TiCa2O4 (Fddd) | r²SCAN | volume: 14.3 Å³ per atom